Calculated properties

crystal  theory  energy change on exchange with a surface atom [eV]
single adsorbed nickel atom on (111)-oriented gold strained 1.5% in biaxial tension  r2SCAN+rVV10  -0.452
Au adatom on Nb(100)  r2SCAN+rVV10  0.979